Simulation summary

Cl5KPb2 [P21/c, no. 14] by r2SCAN+rVV10 → electron band mass 1.60 m0
Ba2ZnPuS5 [Cmc21] by r2SCAN+rVV10 → electron band mass 8.20 m0